* YGa2 (space group P6/mmm), dilute Te solute: r²SCAN binding energy of the tellurium–vacancy complex 1.64 eV